## hexagonal ErAuSn in P6_3mc, #186
DFT (r2SCAN) results
formation energy: -0.91 eV per atom

## cubic Sc2Ni in Fd-3m, #227
DFT-LDA results
remark: doubtful: it includes the strain energy of another functional's geometry
formation energy: -0.33 eV per atom

## monoclinic ordered HgAl0.5Ga1.5Se2 in Cm, #8
PET-MAD-S 1.6 (machine-learned potential) results
formation energy: -0.55 eV per atom

## orthorhombic ordered ZnSe0.125Te0.875 in Pmm2, #25
SevenNet-0 (machine-learned potential) results
formation energy: -0.51 eV per atom

## orthorhombic ordered BaSe0.6S0.2Te0.2 in Imm2, #44
DFT-LDA results
remark: doubtful: it includes the strain energy of another functional's geometry
formation energy: -2.16 eV per atom

## CaZn2Al2 in I4/mmm
DFT (PBEsol) results
formation energy: -0.30 eV per atom

## orthorhombic ordered In0.75Al0.25Sb0.5As0.5 in Amm2, #38
PET-OMAD-S (machine-learned potential) results
formation energy: -0.14 eV per atom

## Zn2AlIn3Si2N8 in C2
SevenNet-0+D3(BJ) (machine-learned potential) results
formation energy: -0.60 eV per atom

## cubic Cd4LaGd3Pd8 in Pm-3m, #221
MACE-MPA-0 (machine-learned potential) results
formation energy: -0.69 eV per atom

## cubic Ti4H3F5 in P-43m, #215
DFT (r2SCAN) results
remark: doubtful: it includes the strain energy of another functional's geometry
formation energy: -1.78 eV per atom

## orthorhombic CaAu2Zn5 in Immm, #71
vdW-DF-C09 results
remark: doubtful: it includes the strain energy of another functional's geometry
formation energy: -0.24 eV per atom

## rhombohedral Cs5AuP2 in R-3m, #166
DFT (r2SCAN) results
formation energy: -0.45 eV per atom

## orthorhombic Sr2CaCr3Ni3P6 in F222, #22
WC results
remark: doubtful: it includes the strain energy of another functional's geometry
formation energy: -0.83 eV per atom

## tetragonal Y5Ir4In in P4/mmm, #123
N12 results
remark: doubtful: it includes the strain energy of another functional's geometry
formation energy: -0.69 eV per atom

## Sr3Ca4Zn in P4/mmm
BEEF-vdW results
remark: doubtful: it includes the strain energy of another functional's geometry
formation energy: -0.04 eV per atom

## tetragonal Hf3MoRu2 in P4/mmm, #123
optB88-vdW results
remark: doubtful: it includes the strain energy of another functional's geometry
formation energy: -0.61 eV per atom

## Sc2Pd4Zn3 in C2/m
vdW-DF2 results
remark: doubtful: it includes the strain energy of another functional's geometry
formation energy: -0.66 eV per atom

## Ca2SiTeSe3 in Amm2
DFT (PBEsol) results
formation energy: -1.10 eV per atom

## tetragonal TaNb2Mo3 in P4/mmm, #123
SevenNet-0 (machine-learned potential) results
formation energy: -0.25 eV per atom

## tetragonal Mg4Pd5Bi in P4/mmm, #123
TM results
remark: doubtful: it includes the strain energy of another functional's geometry
formation energy: -0.56 eV per atom

## orthorhombic YLu3S3O4 in Amm2, #38
DFT (PBEsol) results
formation energy: -2.92 eV per atom

## monoclinic NaAuPbSe2 in P2/c, #13
BEEF-vdW results
formation energy: -0.62 eV per atom

## Mg2Au3Ag3 in Immm
hybrid DFT (HSE06) results
remark: doubtful: it includes the strain energy of another functional's geometry
formation energy: -0.26 eV per atom

## hexagonal molybdenum digermanide in P6_222, #180
TPSS results
remark: doubtful: it includes the strain energy of another functional's geometry
formation energy: -0.20 eV per atom